{"formula": "BaHg2Ga3", "sg": "P6/mmm, hexagonal", "xc": "PBEsol", "unit cell dimension a [Å]": 5.953, "unit-cell parameter c [Å]": 4.576, "density ρ [g/cm3]": 8.840, "mean nearest-neighbour (NN) spacing [Å]": 2.957, "mean Hg–neighbor distance (6 nearest neighbors) [Å]": 2.862}
{"formula": "NiTa2Se6", "case": "Bi substituting for Se (site 2 of 3) in a sheet, 1 in 18", "xc": "HSE06", "density of states within about 0.4 eV of the Fermi energy [states/eV per atom]": 0.150}
{"formula": "WRu4Al3", "sg": "I4/mmm", "case": "(100) surface, 8.5 Å film", "xc": "r2SCAN+SOC", "density of states within about 0.2 eV of the Fermi energy [states/eV per atom]": 0.570}
{"formula": "CaMgCu", "sg": "P21/c, monoclinic", "case": "(010)-oriented surface, 8.5 Å thick film", "xc": "HSE06", "calculated E_gap [eV]": 0.00}